Computed values

We ran revTPSS on Ti7W8 (P4_2/mnm, #136) and found that its theoretical density is 12.40 g/cm3 and its DOS at EF is 0.89 per eV per atom.

We ran r²SCAN+rVV10 on PrIrCl (R-3m, #166) and found that its theoretical density is 7.96 g/cm3, its energy relative to competing phases is 48 meV/atom and its DOS at EF is 0.34 per eV per atom.

When HfZrNiP (P21/m) is calculated with r2SCAN, the theoretical density is 9.10 g/cm3, the energy relative to competing phases is -14 meV/atom, the crystal binding energy relative to isolated atoms is 6.10 eV atom⁻¹ and the DOS at EF is 0.46 per eV per atom.

We ran r²SCAN+rVV10 on LiAcBi (P-6m2, #187) and found that its theoretical density is 8.26 g/cm3, its energy relative to competing phases is -46 meV/atom, its crystal binding energy relative to isolated atoms is 3.59 eV atom⁻¹ and its DOS at EF is 0.17 per eV per atom.

When FeVTe2 (P21/c) (no spin) is calculated with r²SCAN+rVV10, the theoretical density is 7.17 g/cm3, the crystal binding energy relative to isolated atoms is 3.82 eV atom⁻¹ and the DOS at EF is 1.438 per eV per atom.

When CsCaFe4P4 (P4/mmm, #123) is calculated with r2SCAN, the theoretical density is 4.70 g/cm3, the energy relative to competing phases is 17 meV/atom, the crystal binding energy relative to isolated atoms is 4.11 eV atom⁻¹ and the DOS at EF is 0.42 per eV per atom.

When Ca8Zn7SnO16 (P1, #1) (no spin) is calculated with r²SCANh, the theoretical density is 4.89 g/cm3.

We ran r2SCAN on Li2CuAl (F-43m) and found that its theoretical density is 3.19 g/cm3, its energy relative to competing phases is 8 meV/atom, its crystal binding energy relative to isolated atoms is 2.83 eV atom⁻¹ and its DOS at EF is 0.31 per eV per atom.

When Mn2Al2B (Cmcm, #63) is calculated with r2SCAN, the theoretical density is 4.88 g/cm3, the crystal binding energy relative to isolated atoms is 4.26 eV atom⁻¹ and the DOS at EF is 0.405 per eV per atom.

We ran r²SCAN+rVV10 on Sm2InTe (Cmcm, #63) and found that its theoretical density is 7.57 g/cm3, its energy relative to competing phases is -33 meV/atom and its DOS at EF is 0.48 per eV per atom.

When Y2Mo3O12 (Pba2, #32) is calculated with r²SCAN+U, the theoretical density is 3.86 g/cm3 and the energy relative to competing phases is 8 meV/atom. In experiments on Y2Mo3O12 (tetragonal, P-421m), the density is 4.79 g/cm³.

When SnH3CPO3 (P2_1/c, #14) is calculated with r²SCAN+rVV10, the theoretical density is 3.19 g/cm3, the energy relative to competing phases is -8 meV/atom and the crystal binding energy relative to isolated atoms is 4.58 eV atom⁻¹.